Calculated properties

We ran hybrid DFT (HSE06) on monoclinic (P21/c) HfO2 with Si on 6.25% of the cation sites and Sn on 6.25% of the cation sites (stress-free, one quasi-random Hf28Si2Sn2O64 cell) (remark: not checked against measurements) and found that its average high-frequency dielectric constant ε_∞ is 4.20.

We ran DFT (LDA) on Al-substituted ZrO2 in the monoclinic P21/c structure (6.25% of cation sites, filled layer by layer in adjacent planes normal to the polar phase's c axis) with charge-balancing vacancies on 1.56% of the O sublattice (unstrained Zr30Al2O63 supercell) (remark: not checked against measurements) and found that its average high-frequency dielectric constant ε_∞ is 5.16.

We ran r2SCAN+rVV10 on Se-for-anion substituted Pca21 HfO2, 1.56% of the anion sites (unstrained Hf32O63Se supercell) (remark: not checked against measurements) and found that its average high-frequency dielectric constant ε_∞ is 4.86.

We ran r2SCAN+rVV10 on polar orthorhombic (Pca21) HfO2 with Sc on 12.5% of the cation sites and Mo on 6.25% of the cation sites (stress-free, one quasi-random Hf26Sc4Mo2O64 cell) (remark: not checked against measurements) and found that its average high-frequency dielectric constant ε_∞ is 4.97.

When (Sr, Ta) co-doped monoclinic Hf0.5Zr0.5O2 (P21/c) with 3.12% Sr and 6.25% Ta on the cation sites (fully relaxed, single Zr15Hf14Ta2SrO64 SQS) is calculated with DFT (r2SCAN) (remark: not checked against measurements), the average high-frequency dielectric constant ε_∞ is 4.73.

We ran hybrid DFT (HSE06) on P21/c Hf0.5Zr0.5O2 co-doped with 6.25% Gd and 3.12% Si on the cation sublattice, charge-compensated by vacancies on 1.56% of O sites (fully relaxed, single Zr15Hf14Gd2SiO63 SQS) (remark: not checked against measurements) and found that its average high-frequency dielectric constant ε_∞ is 4.27.

When monoclinic (P21/c) ZrO2 with Tm on 6.25% of the cation sites and compensating vacancies on 1.56% of the O sites (stress-free, one quasi-random Zr30Tm2O63 cell) is calculated with DFT (PBEsol) (remark: not checked against measurements), the average high-frequency dielectric constant ε_∞ is 5.21.

When polar orthorhombic (Pca21) Hf0.5Zr0.5O2 with Al on 3.12% of the cation sites and P on 3.12% of the cation sites (fully relaxed, single Hf15Zr15AlPO64 SQS) is calculated with DFT (r2SCAN) (remark: not checked against measurements), the average high-frequency dielectric constant ε_∞ is 4.73.

We ran DFT (LDA) on t-phase Hf0.75Zr0.25O2 (space group P42/nmc) with 6.25 cation% Si (fully relaxed, single Hf23Zr7Si2O64 SQS) (remark: not checked against measurements; the tetragonal cell is distorted, and is tetragonal only on average; the cell is held, and may deform if free) and found that its average high-frequency dielectric constant ε_∞ is 5.15.

We ran r2SCAN+rVV10 on polar orthorhombic (Pca21) ZrO2 with C on 1.56% of the anion sites and compensating vacancies on 1.56% of the O sites (unstrained Zr32CO62 supercell) (remark: not checked against measurements) and found that its average high-frequency dielectric constant ε_∞ is 5.20.

We ran DFT (r2SCAN) on polar orthorhombic (Pca21) ZrO2 with S on 1.56% of the anion sites (stress-free, Zr32O63S cell) (remark: not checked against measurements) and found that its average high-frequency dielectric constant ε_∞ is 5.15.

When tetragonal (P42/nmc) Hf0.25Zr0.75O2 with Ba on 3.12% of the cation sites and compensating vacancies on 1.56% of the O sites (stress-free, one quasi-random Zr24Hf7BaO63 cell) is calculated with DFT (LDA) (remark: not checked against measurements; the tetragonal cell is distorted, and is tetragonal only on average), the average high-frequency dielectric constant ε_∞ is 5.46.

When Hf0.25Zr0.75O2:Al (Pca2₁, 12.5% cation-site substitution, 3.12% of O sites vacant for charge balance) (fully relaxed, single Zr21Hf7Al4O62 SQS) is calculated with r2SCAN+rVV10 (remark: not checked against measurements; a more distorted form of the stress-free polar phase is lower), the average high-frequency dielectric constant ε_∞ is 4.73.

We ran DFT (LDA) on Mg-doped, O-deficient tetragonal HfO2 (P42/nmc) with Mg on 6.25% of cation sites and compensating vacancies on 3.12% of O sites (coherent with the (001) plane of the polar phase at -2% biaxial strain, in its own most stable orientation, one SQS supercell (Hf30Mg2O62)) (remark: not checked against measurements; the tetragonal cell is distorted, and is tetragonal only on average) and found that its average high-frequency dielectric constant ε_∞ is 5.04.

When tetragonal (P42/nmc) HfO2 co-doped with 3.12 at.% Y and 3.12 at.% V (cation basis) (fully relaxed, single Hf30YVO64 SQS) is calculated with DFT (r2SCAN) (remark: not checked against measurements; the tetragonal cell is distorted, and is tetragonal only on average; the cell is held, and may deform if free), the average high-frequency dielectric constant ε_∞ is 4.74.